Calculated properties

Ca2MgGe2 (P4/mbm) by DFT (PBE) -> density 3.39 g/cm³, cohesive energy 3.09 eV/atom, states at Fermi level 0.65 per eV per atom
Cu2AlBS4 (Pc) by r2SCAN+rVV10 -> density 3.80 g/cm³, energy above competing phases 13 meV/atom, cohesive energy 4.53 eV/atom
Co2Mn3O8 (P63mc) by r2SCAN+U -> density 5.16 g/cm³, energy above competing phases 14 meV/atom [measured: Co2Mn3O8 (orthorhombic, Pmn21): density 5.13 g/cm³]
ZrCuSn (Pnma) by DFT (r2SCAN) -> density 8.12 g/cm³, energy above competing phases -28 meV/atom, cohesive energy 4.71 eV/atom, states at Fermi level 0.38 per eV per atom